DFT results

At the BLYP level, Bi2Pd6Sn in No. 8 shows an average DOS within approximately ±0.4 eV of the Fermi level of 0.385 states/eV per atom.
At the PET-OMat-S (machine-learned potential) level, SrMg2PtSi in I4mm shows an elastic tensor component C44 of 24.14 GPa, a Voigt-Reuss-Hill Poisson ratio ν_VRH of 0.303, an isotropic aggregate VP of 4.149 km/s, a transverse elastic wave velocity in the polycrystal of 2.206 km/s and an elastic-constant Debye temperature TD of 260.0 K.
At the HSE06+D3(BJ) level, a two-dimensional structure of F6PdTa in No. 12 (2-layer) shows an average DOS within approximately ±0.2 eV of the Fermi level of 0.555 states/eV per atom.
According to MACE-MPA-0 (machine-learned potential), Au2Cu3Pt2 in No. 2 (remark: without LO-TO splitting) has a highest Γ-point phonon frequency of 203 1/cm.
At the r2SCAN+D3(BJ)-ATM level, Ag3Ga2Sc2(100) surface in No. 65 (10.3 Å slab) shows an average DOS within approximately ±0.2 eV of the Fermi level of 0.566 states/eV per atom.
At the hybrid DFT (HSE06) level, a Zn-on-Co substitution (ZnCo) (site 4 of 5) in Co4Rh in No. 187 (12.5% Zn substitution) shows an average DOS within approximately ±0.4 eV of the Fermi level of 0.312 states/eV per atom, a DOS spin polarization near EF of -19.69 %, a net spin magnetization integrated over the cell of 14.95 μ_B and a largest atomic spin magnetic moment of 2.279 μ_B.
At the hybrid DFT (HSE06) level, Mg2Zn3SSe4 in Cm shows a formation enthalpy of -1.1 eV per atom.
According to r2SCAN+SOC, GeRu2Ta in No. 139 has an average DOS within approximately ±0.2 eV of the Fermi level of 0.355 states/eV per atom and a mean Fermi velocity ⟨vF⟩ of 5.149 10⁵ m/s.
According to DFT (r2SCAN), a neutral Ag vacancy defect (VAg) in AgCaInY in No. 216 (32-atom supercell) has an average nearest-neighbor outward relaxation at the defect site of -0.003 angstrom and a largest atomic shift in the host crystal of 0.035 angstrom.
At the HSE06+BSE level, Ca2MgS3 in No. 71 shows a binding energy of the first direct exciton of 0.385 eV, a lowest bright exciton energy of 3.886 eV, an optical reflectance for 589 nm light of 16.89 % and a 589 nm refractive index of 2.396.
At the DFT (r2SCAN) level, Al11InSb12 in Cm shows an average DOS within approximately ±0.4 eV of the Fermi level of 0.283 states/eV per atom.
At the DFT-PBEsol level, a (001)-cut slab of Ag2Au5Pd2 (thickness t ≈ 8 Å (ordered-cell indices), Hg substitution at the outermost Au sites) shows a work function Φ of 4.5 eV.
According to DFT-PBEsol, Br4Cl2IrK2 in No. 12 has a formation enthalpy of -1.1 eV per atom.
At the DFT (LDA) level, N6TiVW4 in No. 6 shows an average DOS within approximately ±0.4 eV of the Fermi level of 0.426 states/eV per atom.
According to hybrid DFT (HSE06), an As-on-Al substitution (AsAl) in rock-salt AlN (1/27 substitution) has a theoretical largest gap near EF of 4.464 eV and a theoretical energy gap between occupied and unoccupied states of 4.464 eV. Experimentally, undoped AlN (adamantine, P63mc) has a band gap of 6.2 eV (300 K).
At the DFT (r2SCAN) level, a K-on-Sr substitution (KSr) in scheelite-type MoO4Sr (1/8 substitution) shows a theoretical largest gap near EF of 4.108 eV and a theoretical energy gap between occupied and unoccupied states of 0.000 eV.